Simulation summary

When BeZnS2 (space group R3m) (+3% biaxial strain in the (0001) plane) is calculated with PBEsol, the minimum optical phonon frequency ω_min at the Γ point (imaginary modes negative) is 111.0 cm⁻¹, the orientationally averaged electronic relative permittivity εr,∞ is 5.690, the polarization-averaged long-wavelength refractive index is 2.385 and the birefringence n∥ − n⊥ relative to the optic axis is -0.013.

When orthorhombic FeRhPdNi (space group Pmmm) is calculated with PBEsol, the minimum optical phonon frequency ω_min at the Γ point (imaginary modes negative) is 143.9 cm⁻¹.

When trigonal Hf4Al2CO (space group P-3m1) is calculated with MACE-MPA-0 (machine-learned potential), the minimum optical phonon frequency ω_min at the Γ point (imaginary modes negative) is 53.07 cm⁻¹.

We ran GFN1-xTB (tight binding) on SnGeSi6 (space group P-42m) and found that its minimum optical phonon frequency ω_min at the Γ point (imaginary modes negative) is 61.84 cm⁻¹.

When tetragonal ordered CdS0.5Se0.5 (space group P-4m2) (-1% [100] uniaxial strain) is calculated with PET-OMat-S (machine-learned potential), the minimum optical phonon frequency ω_min at the Γ point (imaginary modes negative) is 47.94 cm⁻¹.

When Ga2TeSe (space group P-6m2) (at 1 GPa) is calculated with PBE+D3(BJ), the minimum optical phonon frequency ω_min at the Γ point (imaginary modes negative) is 27.29 cm⁻¹.

When zinc-blende GaN (space group F-43m) (-2.4% isotropic strain within the (110) plane) is calculated with PBEsol, the minimum optical phonon frequency ω_min at the Γ point (imaginary modes negative) is 553.2 cm⁻¹.

When rhombohedral SrHfP2 (space group R-3m) (at 0.5 gigapascals) is calculated with PBEsol, the minimum optical phonon frequency ω_min at the Γ point (imaginary modes negative) is 109.0 cm⁻¹.